Calculated properties

DD-r²SCAN predicts that the Ni_{Ge} defect in alpha-germanium (ground-state structure at each charge state q) has a V_rel (q = -2, EF = VBM) of -4.0 Å³, an Ω_rel for q = -2 with EF at the conduction-band minimum of -19.6 Å³, a biaxial strain coefficient of the defect formation energy ((001) plane, tensile positive), lowest value over all orientations, charge state -2, Fermi energy at the valence-band edge of -8 meV/%, a largest (most positive) strain derivative of the formation energy among defect orientations, (001) biaxial tension, charge state -2, Fermi level at the valence band maximum of 40 meV/%, a minimum ∂E_form/∂ε over orientations, uniaxial tension along [110] with lateral relaxation, charge state -2, Fermi level at Ev of -42 meV/% and a maximum strain derivative of the defect formation energy over orientations, uniaxial tension along [110], charge state -2, Fermi level at the VBM of 34 meV/%.
r2SCAN meta-GGA gives a nearest-neighbor Nᵢ–Nb_{Hf} pair in monoclinic hafnia (P2₁/c) (ground-state structure at each charge state q) (remark: the pair may not be bound; not checked against measurements) a V_rel (q = +3, EF = VBM) of 0.9 Å³ and an Ω_rel for q = +3 with EF at the conduction-band minimum of 3.5 Å³.
r2SCAN meta-GGA gives C on O's site next to W on In's site in bixbyite In2O3 (Ia-3) (in its lowest form at each charge) (remark: not checked against measurements) a V_rel (q = +3, EF = VBM) of 4.6 Å³, an Ω_rel for q = +3 with EF at the conduction-band minimum of 20.8 Å³, a biaxial strain coefficient of the defect formation energy ((001) plane, tensile positive), lowest value over all orientations, charge state +3, Fermi energy at the valence-band edge of -99 meV/%, a largest (most positive) strain derivative of the formation energy among defect orientations, (001) biaxial tension, charge state +3, Fermi level at the valence band maximum of -3 meV/%, a minimum ∂E_form/∂ε over orientations, uniaxial tension along [110] with lateral relaxation, charge state +3, Fermi level at Ev of -55 meV/% and a maximum strain derivative of the defect formation energy over orientations, uniaxial tension along [110], charge state +3, Fermi level at the VBM of 22 meV/%.
HSE06 hybrid DFT predicts that In on Si's site next to Zn on Si's site in diamond cubic Si (Fd-3m) (in its lowest form at each charge) has a V_rel (q = -1, EF = VBM) of 14.1 Å³, an Ω_rel for q = -1 with EF at the conduction-band minimum of 17.0 Å³, a gradient of formation energy against tensile biaxial strain, (001) plane, charge -1, p-type limit (EF at VBM) of -109 meV/%, a minimum ∂E_form/∂ε over orientations, uniaxial tension along [110] with lateral relaxation, charge state -1, Fermi level at Ev of -105 meV/% and a maximum strain derivative of the defect formation energy over orientations, uniaxial tension along [110], charge state -1, Fermi level at the VBM of 3 meV/%.
DFT (PBEsol) gives the Sᵢ defect in zinc-blende gallium(III) phosphide (minimum-energy geometry along the jump path) (remark: not checked against measurements) a relaxation volume of the defect with charge 0 of 20.3 Å³.
r2SCAN meta-GGA gives the V_Ti–C complex in CoTi (Pm3̄m) (C coordinated by 2 Co and 4 Ti, one Co atom displaced from its own site onto the Ti sublattice) (remark: run without spin, though r2SCAN and PBEsol would make the crystal ferromagnetic; rough, from a coarse k-mesh) an Ω_rel of 1.5 Å³.
r2SCAN meta-GGA gives a nearest-neighbor Va_{Ag}–Nb_{Ag} pair in 3C-elemental silver (minimum-energy geometry along the jump path) (remark: a rival form or path lies close; the same calculation in PBEsol missed its lab check) an Ω_rel of -2.9 Å³.
HSEsol gives a nearest-neighbor Mg_{Ga}–Ge_{Ga} pair in β-gallium(III) oxide (C2/m) (ground-state structure at each charge state q) (remark: not checked against measurements) a V_rel (q = +1, EF = VBM) of 3.5 Å³ and an Ω_rel for q = +1 with EF at the conduction-band minimum of 10.6 Å³.
DFT (PBEsol) predicts that the Pdᵢ defect in C-type yttria (minimum-energy geometry along the jump path) (remark: not checked against measurements) has a V_rel (q = +2, EF = VBM) of 10.0 Å³ and an Ω_rel for q = +2 with EF at the conduction-band minimum of 18.2 Å³.
HSEsol gives a nearest-neighbor Hᵢ–La_{Hf} pair in hafnium orthosilicate (HfSiO₄) (I4₁/amd) (ground-state structure at each charge state q) (remark: not checked against measurements) a V_rel (q = +1, EF = VBM) of 18.0 Å³ and an Ω_rel for q = +1 with EF at the conduction-band minimum of 21.6 Å³.
HSE06 hybrid DFT predicts that Cl on C's site next to Sc on Si's site in 4H-SiC (P63mc) (in its lowest form at each charge) (remark: not checked against measurements) has a V_rel (q = +1, EF = VBM) of 19.6 Å³, an Ω_rel for q = +1 with EF at the conduction-band minimum of 20.0 Å³, a gradient of formation energy against tensile biaxial strain, (001) plane, charge +1, p-type limit (EF at VBM) of -713 meV/%, a minimum ∂E_form/∂ε over orientations, uniaxial tension along [100] with lateral relaxation, charge state +1, Fermi level at Ev of -287 meV/% and a maximum strain derivative of the defect formation energy over orientations, uniaxial tension along [100], charge state +1, Fermi level at the VBM of -272 meV/%.
r2SCAN meta-GGA predicts that a nearest-neighbor Va_{Al}–Hf_{Al} pair in theta-aluminum oxide (C2/m) (ground-state structure at each charge state q) (remark: not checked against measurements) has a V_rel (q = -2, EF = VBM) of 4.5 Å³, an Ω_rel for q = -2 with EF at the conduction-band minimum of -9.8 Å³, a gradient of formation energy against tensile biaxial strain, (001) plane, charge -2, p-type limit (EF at VBM) of 128 meV/% and a formation energy strain slope, uniaxial tension ∥ [100], q = -2, EF − E_VBM = 0 of -131 meV/%.
DD-r²SCAN gives Ga on Mg's site next to Ti on Mg's site in MgO (Fm-3m) (in its lowest form at each charge) (remark: not checked against measurements) a V_rel (q = -1, EF = VBM) of 16.2 Å³ and an Ω_rel for q = -1 with EF at the conduction-band minimum of 5.8 Å³.
HSE06 hybrid DFT predicts that a nearest-neighbor Sn_{C}–N_{C} pair in cubic diamond (carbon) (ground-state structure at each charge state q) has a V_rel (q = -1, EF = VBM) of 18.2 Å³, an Ω_rel for q = -1 with EF at the conduction-band minimum of 17.4 Å³, a biaxial strain coefficient of the defect formation energy ((001) plane, tensile positive), lowest value over all orientations, charge state -1, Fermi energy at the valence-band edge of -1093 meV/%, a largest (most positive) strain derivative of the formation energy among defect orientations, (001) biaxial tension, charge state -1, Fermi level at the valence band maximum of -635 meV/%, a minimum ∂E_form/∂ε over orientations, uniaxial tension along [110] with lateral relaxation, charge state -1, Fermi level at Ev of -646 meV/% and a maximum strain derivative of the defect formation energy over orientations, uniaxial tension along [110], charge state -1, Fermi level at the VBM of -233 meV/%.
DD-r²SCAN gives a nearest-neighbor Mn_{Ga}–As_{N} pair in wurtzite gallium(III) nitride (ground-state structure at each charge state q) (remark: not checked against measurements) a relaxation volume of the defect with charge 0 of 17.0 Å³, a slope of the defect formation energy versus biaxial strain in the (001) plane (tensile positive) for charge state 0 of -461 meV/% and a ∂E_form/∂ε for [100] uniaxial loading with free lateral relaxation, tensile strain positive, charge 0 of -155 meV/%.
r2SCAN meta-GGA predicts that the Hᵢ defect in niobium disilicide (NbSi₂) (P6₂22) (energetically preferred site, H with 2 Si and 2 Nb neighbors) (remark: rough, from a coarse k-mesh) has an Ω_rel of 2.3 Å³.
r2SCAN meta-GGA gives the Re_{Si} defect in zinc-blende Si₀.₅Ge₀.₅ (alloy with ordered site occupancies, energetically preferred defect structure taken separately for each charge) (remark: not checked against measurements) a V_rel (q = +1, EF = VBM) of 4.9 Å³, an Ω_rel for q = +1 with EF at the conduction-band minimum of 2.1 Å³, a gradient of formation energy against tensile biaxial strain, (001) plane, charge +1, p-type limit (EF at VBM) of -33 meV/% and a formation energy strain slope, uniaxial tension ∥ [110], q = +1, EF − E_VBM = 0 of -16 meV/%.
HSE06 hybrid DFT gives a nearest-neighbor S_{O}–Cu_{Zn} pair in wurtzite zinc(II) oxide (P6₃mc) (ground-state structure at each charge state q) (remark: not checked against measurements) a relaxation volume of the defect with charge 0 of 11.5 Å³, a slope of the defect formation energy versus biaxial strain in the (001) plane (tensile positive) for charge state 0 of -127 meV/%, a strain derivative of the defect formation energy for uniaxial stress along [100] (tensile strain positive), charge state 0, minimum over defect orientations of -57 meV/% and a rate of change of the formation energy with uniaxial-stress tensile strain along [100], q = 0, highest value over orientations of -25 meV/%.
HSE06 hybrid DFT predicts that a nearest-neighbor W_{Hf}–Si_{Hf} pair in ordered Hf₀.₅Zr₀.₅O₂ (Pc) (alloy with ordered site occupancies, energetically preferred defect structure taken separately for each charge) (remark: not checked against measurements) has a V_rel (q = +1, EF = VBM) of -2.7 Å³ and an Ω_rel for q = +1 with EF at the conduction-band minimum of -1.0 Å³.
DFT (PBEsol) predicts that the Sᵢ defect in A-lanthana (minimum-energy geometry along the jump path) (remark: a rival form or path lies close; not checked against measurements) has a V_rel (q = +2, EF = VBM) of 18.2 Å³ and an Ω_rel for q = +2 with EF at the conduction-band minimum of 18.9 Å³.
r2SCAN meta-GGA gives a nearest-neighbor Si_{B}–S_{N} pair in boron nitride (BN) (F4̄3m) (ground-state structure at each charge state q) (remark: not checked against measurements) a relaxation volume of the defect with charge 0 of 19.3 Å³, a (dE_f/dε_∥)_min over orientations, (001) biaxial strain, tension positive, q = 0 of -819 meV/%, a max. slope of formation energy vs. (001) biaxial tensile strain across orientational variants of the defect, charge 0 of -584 meV/%, a strain derivative of the defect formation energy for uniaxial stress along [110] (tensile strain positive), charge state 0, minimum over defect orientations of -490 meV/% and a rate of change of the formation energy with uniaxial-stress tensile strain along [110], q = 0, highest value over orientations of -239 meV/%.
DD-r²SCAN predicts that a nearest-neighbor Ta_{Sn}–Ga_{Sn} pair in rutile stannic oxide (P4₂/mnm) (ground-state structure at each charge state q) (remark: not checked against measurements) has a V_rel (q = +1, EF = VBM) of -5.0 Å³ and an Ω_rel for q = +1 with EF at the conduction-band minimum of 3.7 Å³.
r2SCAN meta-GGA predicts that a nearest-neighbor Ti_{Zr}–Sr_{Zr} pair in monoclinic zirconium dioxide (ground-state structure at each charge state q) (remark: not checked against measurements) has a V_rel (q = -2, EF = VBM) of 12.3 Å³, an Ω_rel for q = -2 with EF at the conduction-band minimum of 12.1 Å³, a gradient of formation energy against tensile biaxial strain, (001) plane, charge -2, p-type limit (EF at VBM) of -153 meV/% and a formation energy strain slope, uniaxial tension ∥ [100], q = -2, EF − E_VBM = 0 of -130 meV/%.
r2SCAN meta-GGA gives the V_W–Br complex in tungsten mononitride (WN) (Pm3̄m) (Br with 3 W and 7 N neighbors, host N shifted to off-lattice positions) (remark: rough, from a coarse k-mesh) an Ω_rel of 10.4 Å³.
HSE06 hybrid DFT predicts that a nearest-neighbor Va_{Cd}–Va_{Cd} pair in zinc-blende cadmium telluride (F4̄3m) (ground-state structure at each charge state q) (remark: not checked against measurements) has a V_rel (q = -2, EF = VBM) of -34.8 Å³, an Ω_rel for q = -2 with EF at the conduction-band minimum of -62.3 Å³, a biaxial strain coefficient of the defect formation energy ((001) plane, tensile positive), lowest value over all orientations, charge state -2, Fermi energy at the valence-band edge of 37 meV/%, a largest (most positive) strain derivative of the formation energy among defect orientations, (001) biaxial tension, charge state -2, Fermi level at the valence band maximum of 108 meV/%, a minimum ∂E_form/∂ε over orientations, uniaxial tension along [110] with lateral relaxation, charge state -2, Fermi level at Ev of 15 meV/% and a maximum strain derivative of the defect formation energy over orientations, uniaxial tension along [110], charge state -2, Fermi level at the VBM of 73 meV/%.
DD-r²SCAN gives a nearest-neighbor Va_{Ga}–Fe_{Ga} pair in zinc-blende gallium(III) arsenide (F4̄3m) (minimum-energy geometry along the jump path) (remark: the same calculation in r2SCAN missed its lab check) a V_rel (q = -3, EF = VBM) of -12.3 Å³ and an Ω_rel for q = -3 with EF at the conduction-band minimum of -66.7 Å³.
r2SCAN meta-GGA gives a nearest-neighbor Va_{N}–Hf_{Al} pair in wurtzite aluminum nitride (ground-state structure at each charge state q) (remark: not checked against measurements) a V_rel (q = +1, EF = VBM) of 5.4 Å³, an Ω_rel for q = +1 with EF at the conduction-band minimum of 12.2 Å³, a gradient of formation energy against tensile biaxial strain, (001) plane, charge +1, p-type limit (EF at VBM) of -82 meV/%, a minimum ∂E_form/∂ε over orientations, uniaxial tension along [100] with lateral relaxation, charge state +1, Fermi level at Ev of -72 meV/% and a maximum strain derivative of the defect formation energy over orientations, uniaxial tension along [100], charge state +1, Fermi level at the VBM of -8 meV/%.
HSE06 hybrid DFT gives the Znᵢ defect in anatase (titania) (minimum-energy geometry along the jump path) (remark: not checked against measurements) a V_rel (q = +2, EF = VBM) of 8.0 Å³ and an Ω_rel for q = +2 with EF at the conduction-band minimum of 7.6 Å³.
r2SCAN meta-GGA gives interstitial vanadium (V, which isn't a vacancy) in α-quartz GeO2 (P3121) (in the lowest form on its migration path) (remark: a rival form or path lies close; not checked against measurements) a V_rel (q = +2, EF = VBM) of 12.2 Å³ and an Ω_rel for q = +2 with EF at the conduction-band minimum of 25.6 Å³.
r2SCAN meta-GGA predicts that interstitial N next to a vacancy of Al in Pd2Al3 (P-3m1) (vacancy on the 1a Al site) (remark: only metastable, as the same atoms are lower as a pair) has an Ω_rel (supercell size: 180 sites) of 4.3 Å³, a nearest defect atom–Al distance of 1.83 angstrom, a distance from the N defect atom to the center of the vacant site of 2.46 angstrom and a Bader net charge of the nitrogen atom forming the defect of -2.16 e.
r2SCAN meta-GGA gives the V_Hf–Cl complex in hafnium diboride (HfB₂) (P6/mmm) (Cl adjacent to 4 B and 2 Hf) (remark: rough, from a coarse k-mesh) an Ω_rel of 6.0 Å³.
DD-r²SCAN gives a nearest-neighbor Va_{O}–N_{O} pair in rhombohedral perovskite LAO (ground-state structure at each charge state q) (remark: rough, as the host's stress is far from linear; not checked against measurements) a relaxation volume of the defect with charge 0 of 1.4 Å³.